Calculated properties

[PBE0-D3(BJ) on r²SCAN+rVV10 geometries] a-SiO2 after densification, reaction Si-O + HCl → Si-Cl + H-O of one molecule with one Si-O bond, mean of representative bonds, n = 3 (remark: the same calculation in r2SCAN+rVV10 missed its lab check on reaction energies; the glass is a bond-switching model; at some sites the attacked bond doesn't fully break): energy of reaction from the separated gas molecule and glass, negative when energetically favored = 1.88 eV
[binary-encounter-Bethe (BEB) theory on G0W0 levels//ωB97X-D3(BJ)] gaseous W(CO)4(NCMe), name: (acetonitrile)tetracarbonyltungsten (remark: not checked against measurements): ionization rate constant Kiz for Maxwellian electrons at Te = 2 eV = 1.1e-15 m³/s, ionization rate constant Kiz for Maxwellian electrons at Te = 3 eV = 6.3e-15 m³/s, ionization rate constant Kiz for Maxwellian electrons at Te = 5 eV = 3.4e-14 m³/s, ionization rate constant Kiz for Maxwellian electrons at Te = 10 eV = 1.7e-13 m³/s
[transition-state theory on HSE06-D3(BJ)//r²SCAN+rVV10] fluorinated β-Ga2O3 (010) surface with an F coverage of 11.6 nm⁻², ligand transfer F* + SiH4 → H* + SiH3F, which hands H to a top Ga atom (originally bonded to 3 F and 2 O), 1.37 nm² surface cell (remark: r2SCAN+rVV10 missed its lab check on barriers; the surface is metastable, as it has a lower form): log10 of the reaction rate per free site (s⁻¹) from the gas at 1 Torr and 150 °C = 4.3, log10 of the reaction rate per free site (s⁻¹) from the gas at 1 Torr and 250 °C = 4.0, log10 of the reaction rate per free site (s⁻¹) from the gas at 1 Torr and 350 °C = 3.8, log10 of the kinetic constant in s⁻¹ for the adsorbed molecule passing over the barrier at 150 °C = 7.6, log10 of the kinetic constant in s⁻¹ for the adsorbed molecule passing over the barrier at 250 °C = 8.6, log10 of the kinetic constant in s⁻¹ for the adsorbed molecule passing over the barrier at 350 °C = 9.2
[r²SCAN+rVV10] wurtzite Al0.67Sc0.33N doped with 16.7% Y on the cation sites, (0001) epitaxial film, +1% biaxial strain, alloy modeled by one Al24Sc16Y8N48 SQS, polarization reversal of 48 formula units along the lowest path found without constraints: V/N_cation at the transition state = 25.07 Å³, (c/a)_TS = 1.425, theoretical band-gap energy (at the transition state) = 2.41 eV
[PBEsol on HSE06 geometries] c-BN, substitutional oxygen impurity at the nitrogen site paired with a substitutional sulfur impurity at the nitrogen site, charge +1, spin 1/2, about Cs symmetry, nucleus: S with 4 B at 1.70 to 1.79 Å, part of the defect, 1.7 Å from the atom with the most spin (remark: this charge is never the stable one; the isotropic part lacks core polarization): isotropic component of the sulfur-33 hyperfine interaction = -4.59 MHz, anisotropic ³³S hyperfine parameter b (A∥ = a + 2b) = -0.51 MHz
[optB86b-vdW on r²SCAN geometries] OsAl in Pm-3m, Na migration by the vacancy mechanism, on Al's site, paired with a vacancy of Al (remark: not checked against measurements; a lower, disordered structure isn't counted; activation energies built on it missed their lab check): migration barrier in all three dimensions = 3.39 eV, highest saddle-point energy for solute jumps, relative to the most stable solute–vacancy pair = 3.39 eV
[ωB97M-V//ωB97X-D3(BJ)] metathesis reaction SiH2I2 + Al(C2H5)3 → SiH2ICH2CH3 + Al(C2H5)2I in the gas phase: Eckart-barrier tunneling enhancement factor at the highest saddle point at 100 °C = 1, Eckart-barrier tunneling enhancement factor at the highest saddle point at 200 °C = 1, Eckart-barrier tunneling enhancement factor at the highest saddle point at 300 °C = 1, Eckart-barrier tunneling enhancement factor at the highest saddle point at 400 °C = 1
[LDA on r²SCAN+rVV10 geometries] a shorted capacitor of tetragonal (P4mm) PbZr0.5Ti0.5O3 (001) between Al(001) electrodes, 16 cation planes thick, ending in (Zr,Ti)O2 below and PbO above, ordered alloy, fcc Al strained to fit the film, abrupt single-domain model, polarized toward the top interface (remark: the same calculation in HSE06 missed its lab check; an electrode reconstructed; carriers spilled into the film in r2SCAN+rVV10, so barriers and fields reflect a pinned band edge, not the interface): electron barrier Φe at the interface with negative bound polarization charge = -0.21 eV, φBn at the interface where P points from the film into the electrode = 0.60 eV, p-type Schottky barrier with polarisation pointing away from the interface = 2.54 eV, p-type SBH (polarization into the interface) = 1.73 eV
[PBEsol ΔSCF on r²SCAN+rVV10 geometries] AlN(10-10) with one NH2 on each surface Al atom and one H on each surface N atom, Al atom (bonded to 3 Cl, and to 2 N of the surface) of intact adsorbed AlCl3, adsorbate coverage of 1.08 per nm² (remark: not checked against measurements): Al 2p3/2 XPS peak shift in binding energy, referenced to Al with 3 bonded Cl neighbours in AlCl3 vapour = -4.24 eV
[HSE06+D3(BJ)] near-interface V_O, amorphous Al2O3 on 1L MoS2, d = 2.6 Å from interface 2 into a-Al2O3, local coordination 3 × Al (remark: one site in one model): total spin magnetic moment (q = +2) = 0.00 μB, shortest Al-Al distance across the vacancy in charge state +2 = 3.01 Å
[r2SCAN meta-GGA] NTa2 in P-3m1, self-supporting film (orientation (0001), thickness 1.96 nm), [1-100] transport at 300 K, 12 atomic layers, two Ta-terminated surfaces with an as-cut outer Ta–N interlayer distance of 1.26 Å (remark: not checked against measurements): conductance per unit width in the ballistic limit = 14.3 G₀/nm, ballistic conductance normalised to cross-sectional area = 0.567 ×10¹⁵ S/m², (G_bal/A)/(G_bal/A)_bulk = 0.803, σ/σ_bulk in the constant relaxation time approximation with τ = τ_bulk = 0.592
[HSE06 ΔSCF on r²SCAN geometries] bixbyite In2O3 in Ia-3, Ti on In's site next to interstitial O, charge +1, on the In site with 6 O at 2.13 to 2.23 Å, atom: Ti with 7 O at 1.97 to 2.15 Å, part of the defect (remark: such values missed their lab check, which had only other elements): Ti 2p core-level binding energy shift relative to substitutional Ti on the In site in charge state +1 = -0.09 eV
[r²SCAN ΔSCF on r²SCAN+rVV10 geometries] bare In0.5Ga0.5As (110) substrate, Hf atom (bonded to 4 Cl, and to As of the surface) of intact adsorbed HfCl4, adsorbate coverage of 0.69 per nm² (remark: not checked against measurements; the alloy is an ordered stand-in; less sure, as electrons probably drifted into a level that the hole pulls down; less sure for a transition metal in a compound): Hf 4f7/2 XPS peak shift in binding energy, referenced to Hf with 4 bonded Cl neighbours in HfCl4 vapour = -2.38 eV, final-state term of ΔBE(Hf 4f7/2) vs. gas-phase HfCl4 (reference Hf bonded to 4 Cl) = -2.24 eV
[r2SCAN meta-GGA] LiNbO3 in R3c, cleavage along the (10-11) plane, LiNbO3-type structure, corrugated cut with sides interlocking by 0.60 Å, O outermost on both sides (remark: this cut was chosen for its relaxed work, and a flat one may break fewer bonds; on a k-mesh that may miss the band edges): theoretical energy gap Eg with the separation across the cleavage plane rigidly increased by 0.15 Å = 3.89 eV, theoretical energy gap Eg with the separation across the cleavage plane rigidly increased by 0.3 Å = 3.62 eV, theoretical energy gap Eg with the separation across the cleavage plane rigidly increased by 0.45 Å = 3.34 eV, theoretical energy gap Eg with the separation across the cleavage plane rigidly increased by 0.6 Å = 3.09 eV, theoretical energy gap Eg with the separation across the cleavage plane rigidly increased by 0.66 Å = 3.01 eV, theoretical energy gap Eg with the separation across the cleavage plane rigidly increased by 0.8 Å = 2.86 eV
[r²SCAN+rVV10] clean Mo(211) surface after uptake of 4.1 Br atoms/nm², 0.97 nm² surface cell (remark: r2SCAN+rVV10's magnetism here may be an artefact): number of broken back bonds per cell = 0
[ωB97M-V/C-PCM//B3LYP-D4] Ge-Si bond oxidation by H2O2 + HF in water (SiGe, cluster model Ge(SiH3)2(OH)-SiH3), 3 extra explicit H2O, preassociated etchant at 1 mol/L, multistep oxidation (remark: this method missed its lab check): relative Gibbs energy of the pre-reactive complex (25 °C, separated reactants as zero) = 19.6 kJ mol⁻¹, ΔG of TS1 for Si-F bond formation at 25 °C with respect to the separate reactants = 71.9 kJ mol⁻¹, G_rel of the first intermediate (uncleaved bond) at 25 °C, referenced to the free reactants = 48.1 kJ mol⁻¹, ΔG(isolated reactants → transition state 2) for cleavage of the Ge–Si bond at 25 °C = 66.9 kJ mol⁻¹, free-energy change at 25 °C from the separated reactants to the second intermediate (in which the bond is broken and the site left vacant) = 22.1 kJ mol⁻¹, Gibbs energy of the third transition state relative to the separated reactants (Ge-O forms, O-O breaks and 3 H transfers, 25 °C) = 71.5 kJ/mol
[transition-state theory on HSE06-D3(BJ)//r²SCAN+rVV10 with a ωB97M-V cluster correction] β-Si3N4(0001) surface with 6.0 NH2/nm² and 6.0 NH/nm², reaction N-H* + Zr(MeCp)2Me(OMe) → N-Zr(MeCp)2(OMe)* + CH4 (first ligand exchange), 1.50 nm² supercell (remark: r2SCAN+rVV10 missed its lab check on barriers): base-10 log of the elementary-step rate constant, in s⁻¹, from the adsorbed initial state at 100 °C = -11.4, base-10 log of the elementary-step rate constant, in s⁻¹, from the adsorbed initial state at 200 °C = -6.4, base-10 log of the elementary-step rate constant, in s⁻¹, from the adsorbed initial state at 300 °C = -3.1, base-10 log of the elementary-step rate constant, in s⁻¹, from the adsorbed initial state at 400 °C = -0.8
[PBEsol on r²SCAN geometries] Ge on Hf's site in amorphous Hf41Si11N48, mean over sites (remark: not checked against measurements; a learned potential made the glass): site-substitution energy against elemental bulk Ge and Hf = 3.67 eV
[r²SCAN ΔSCF] 4H-CSi in P63mc, substitutional fluorine impurity at the carbon site paired with a silicon antisite on the carbon site, 4H polytype, charge -1, on the C site with 4 Si at 1.89 Å, atom: C with 4 Si at 1.83 to 1.90 Å, 3.9 Å from the defect (remark: such values missed their lab check): C 1s core-level shift relative to the same site in the perfect crystal = -0.74 eV, ΔEB(C 1s) relative to the perfect-crystal C site average = -0.77 eV, C 1s initial-state CLS vs. the equivalent site in defect-free bulk = -0.67 eV, final-state contribution to the C 1s core-level shift relative to the same site in the perfect crystal = -0.07 eV
[PBE0-D3(BJ)/SMD//B3LYP-D4] hydrolytic cleavage of the germanium–silicon bond of the SiGe model compound GeH(OH)2-SiH3 by H3O⁺ in aqueous acid, extra explicit H2O: 3, etchant: 1 mol/L, mechanism: dissociative (remark: this method missed its lab check; no saddle was found, so a constrained structure stands in for it; probably too high, as the hydronium must stay beside the bond): relative free energy of TS2 at 25 °C (Ge-O bond formation, separated reactants taken as zero) = 146.9 kJ mol⁻¹
[r2SCAN meta-GGA] Al2Pt in Fm-3m, vacancy-assisted rhenium migration, Al-substitutional, in a pair with V_Al, rich limits at Δμi = 0 or zero vacancy formation energy, whichever is reached first, without other compounds (remark: this method missed its lab check; a structure wasn't relaxed in its final electronic state; diffusion in real samples may be far faster): Pt-rich activation energy for diffusion via equilibrium vacancies = 2.80 eV, Al-rich activation energy for diffusion via equilibrium vacancies = 4.25 eV
[r²SCAN on HSE06 geometries] anatase TiO2 in I41/amd, N on O's site next to N on O's site, charge -1, spin 1/2, about C1 symmetry, nucleus: O with 3 Ti at 1.89 to 2.02 Å, 2.8 Å from the atom with the most spin (remark: this charge is never the stable one; in a test radical the isotropic part was over 25% off the all-electron value): ¹⁷O A_iso = -9.83 MHz, anisotropic ¹⁷O hyperfine coupling constant b (A∥ = a + 2b) = -3.78 MHz
[r2SCAN meta-GGA] Al substituting for Si at the coincidence interface of tetragonal MoSi2(110) with O-terminated α-quartz SiO2(0001), one solute atom per 1.59 nm², matched at 9:7 surface cells, rotated by 19°, SiO2 strained by 4.4% and 4% (remark: not checked against measurements; an idealized interface, with no sites tried inside the SiO2; the partner has distorted; the conductor would break within itself first; the fracture surfaces are metastable; the bare oxygen-rich face may have a lower form): energy to move a solute from a substitutional site in bulk MoSi2 to the MoSi2 fracture surface (negative if bound) = -0.26 eV
[r2SCAN meta-GGA] In-Ga-O in the amorphous phase (In:Ga at. ratio 2:1), Ga atom (bonded to 4 O; to 5 O without the defect; 2.71 Å from the defect) at an O vacancy (charge 0; the missing O was bonded to 1 In and 2 Ga; nearest metals In at 1.8 Å, Ga at 1.8 Å, Ga at 2.7 Å, Ga at 3.0 Å and In at 3.6 Å) (remark: such values missed their lab check; a learned potential made the glass; the structure isn't a minimum in HSE06; it may ionize in a larger cell): ⁷¹Ga quadrupole coupling constant (C_Q) = -30.9 MHz, electric-field-gradient (EFG) asymmetry η = 0.81